Computed values

transition-state theory on HSE06-D3(BJ)//r²SCAN+rVV10 gives RuO4 adsorbed on a full inhibitor layer of butyltrihydroxysilane (bound by Si(nBu)(OH)3 + H* → SiC4H11O2* + H2O; 2.8 per nm²), less one molecule per cell, on a-SiO2 slab with 4.1 surface OH per nm² (1.45 nm² supercell, gas pressure 10 Pa) (remark: not checked against measurements; one patch of a glass that a learned potential made; the slab has a lower form; with estimated vibrations) a common logarithm of the fraction of sites occupied by the intact molecule at equilibrium at 250 °C, disregarding reactions of -5.8.